Simulation summary

[HSE06 on r²SCAN geometries] a-InGaZnO4 (cooling rate 3 K/ps), O atom (bonded to 1 In, 1 Ga and 1 Zn; 3.73 Å from the defect) at interstitial H (charge -1; as H on metal; nearest metals Zn at 1.6 Å, Ga at 2.0 Å, Zn at 2.2 Å, Zn at 2.8 Å and Ga at 2.9 Å) (remark: such values missed their lab check; a learned potential made the glass; usually not the lowest form at this charge): ¹⁷O quadrupolar coupling constant C_Q = 4.77 MHz